DFT results

freestanding Al₂O₃ thin film with (001) surfaces and 6 cation layers derived from the bulk θ structure (C2/m), indexed on a 11.8 × 2.9 × 5.6 Å cell, in-plane lattice relaxed, with areas as cut, bare by one-shot HSE06 on r²SCAN+rVV10 orbitals and geometries (remark: not checked against measurements; the k-mesh can miss a band edge) => ionisation energy (mean of both faces) 9.50 eV, electron affinity (mean of both faces) 4.54 eV
unsupported 6-cation-layer ZrO₂ (001) slab cleaved from the monoclinic P21/c phase, 2×1 cell, bare, doped with 1 Sn for Zr per 54 Å² cell, dopants in the second cation layer by one-shot HSE06 on r²SCAN+rVV10 orbitals and geometries (remark: not checked against measurements; the k-mesh can miss a band edge) => ionisation energy (face near the dopants) 8.81 eV, ionisation energy (far face) 8.68 eV, electron affinity (face near the dopants) 3.61 eV, electron affinity (far face) 3.47 eV, calculated band gap (counting any surface states) 5.21 eV
a free-standing (010) film of 6 cation layers cut from non-polar orthorhombic (Pbcn) ZrO2, indexed on a 5.0 × 5.6 × 5.2 Å cell, with 2 H2O taken up on each face per 26 Å² cell by one-shot HSE06 on r²SCAN+rVV10 orbitals and geometries (remark: not checked against measurements; the Pbcn crystal isn't quite a minimum; it may have no barrier to the lower form; sensitive to the arrangement of H; only metastable; the k-mesh can miss a band edge) => ionisation energy (mean of both faces) 7.08 eV, electron affinity (mean of both faces) 0.94 eV, calculated band gap (counting any surface states) 6.14 eV
a free-standing (111) film of 6 cation layers cut from cubic (fluorite, Fm-3m) CeO2, 1×2 cell, bare by r²SCAN+rVV10 (remark: not checked against measurements; the k-mesh can miss a band edge) => ionisation energy (mean of both faces) 6.62 eV, electron affinity (mean of both faces) 4.48 eV, calculated band gap (counting any surface states) 2.13 eV
a free-standing (010) film of 6 cation layers cut from polar orthorhombic (Pca21) HfO2, polar axis c, 2×1 cell, bare, doped with 1 La for Hf and 1 interstitial H per 53 Å² cell, dopants in the middle layers by one-shot HSE06 on r²SCAN+rVV10 orbitals and geometries (remark: not checked against measurements; the k-mesh can miss a band edge) => ionisation energy (face with the higher vacuum level before doping) 8.25 eV, ionisation energy (face with the lower vacuum level before doping) 8.93 eV, electron affinity (face with the higher vacuum level before doping) 3.33 eV, electron affinity (face with the lower vacuum level before doping) 4.02 eV, calculated band gap (counting any surface states) 4.91 eV
free-standing (101)-oriented anatase TiO₂ film (I41/amd, 6 cation layers thick), 2×1 cell, bare, doped with 2 Sc for Ti and 1 O vacancy per 39 Å² cell, dopants in the middle layers by r²SCAN+rVV10 (remark: not checked against measurements; the k-mesh can miss a band edge) => ionisation energy (face with the higher vacuum level) 7.77 eV, ionisation energy (face with the lower vacuum level) 7.50 eV, electron affinity (face with the higher vacuum level) 4.99 eV, electron affinity (face with the lower vacuum level) 4.72 eV, calculated band gap (counting any surface states) 2.78 eV
polar o-phase (Pca21) HfO₂ (010) film with 6 layers of metal ions and vacuum on both sides, polar axis c, 2×1 cell, bare, doped with 1 Si for Hf per 53 Å² cell, dopants in the second cation layer at the face with the higher vacuum level before doping by r²SCAN+rVV10 (remark: not checked against measurements; the k-mesh can miss a band edge) => ionisation energy (face with the higher vacuum level before doping) 7.86 eV, ionisation energy (face with the lower vacuum level before doping) 8.11 eV, electron affinity (face with the higher vacuum level before doping) 3.57 eV, electron affinity (face with the lower vacuum level before doping) 3.81 eV, calculated band gap (counting any surface states) 4.29 eV
polar o-phase (Pca21) ZrO₂ (010) film with 6 layers of metal ions and vacuum on both sides, polar axis c, 2×1 cell, bare, doped with 2 La for Zr and 1 O vacancy per 54 Å² cell, dopants in the outermost cation layer by r²SCAN+rVV10 (remark: not checked against measurements; includes a lasting rearrangement of the host; the k-mesh can miss a band edge) => ionisation energy (face near the dopants) 5.94 eV, ionisation energy (far face) 8.00 eV, electron affinity (face near the dopants) 1.87 eV, electron affinity (far face) 3.93 eV, calculated band gap (counting any surface states) 4.07 eV
free-standing (100) slab of antipolar orthorhombic (Pbca) Hf₀.₅Zr₀.₅O₂ with 6 cation layers, indexed on a 10.0 × 5.2 × 5.1 Å cell, Hf and Zr in alternate planes, with 1 × (O added as a peroxide) on each face per 27 Å² cell by HSE06 on r²SCAN+rVV10 geometries (remark: this method missed its lab check; the k-mesh can miss a band edge) => ionisation energy (from the bulk band edge, mean of both faces) 8.60 eV
a free-standing (001) film of 6 cation layers cut from monoclinic (P21/c) ZrO2, 2×1 cell, bare, doped with 1 Al for Zr and 1 interstitial H per 54 Å² cell, dopants in the middle layers by r²SCAN+rVV10 (remark: not checked against measurements; the k-mesh can miss a band edge) => ionisation energy (face with the higher vacuum level) 8.18 eV, ionisation energy (face with the lower vacuum level) 8.11 eV, electron affinity (face with the higher vacuum level) 3.96 eV, electron affinity (face with the lower vacuum level) 3.89 eV, calculated band gap (counting any surface states) 4.23 eV
free-standing La₂O₃ (0001) thin film of 6 cation layers (hexagonal, P-3m1), indexed on a 3.9 × 3.9 × 6.1 Å cell, 2×2 cell, bare, doped with 1 Y for La per 53 Å² cell, dopants in the outermost cation layer by one-shot HSE06 on r²SCAN+rVV10 orbitals and geometries (remark: not checked against measurements; the k-mesh can miss a band edge) => ionisation energy (face near the dopants) 6.29 eV, ionisation energy (far face) 6.42 eV, electron affinity (face near the dopants) 1.04 eV, electron affinity (far face) 1.16 eV, calculated band gap (counting any surface states) 5.25 eV
freestanding rutile-type GeO₂ (P42/mnm) nanosheet with (101) faces and a thickness of 6 cation layers, 2×1 cell, with 2 NH3 taken up on each face per 46 Å² cell by one-shot HSE06 on r²SCAN+rVV10 orbitals and geometries (remark: this method missed its lab check; sensitive to the arrangement of H; the k-mesh can miss a band edge) => ionisation energy (from the bulk band edge, mean of both faces) 6.71 eV